[PBE] Ti3SbH2 (P42/mmc): magnetic moment = 0.0 μB/atom
[PBE] Li10Be2O7 (P-1): density = 2.09 g/cm³, cohesive energy = 4.38 eV/atom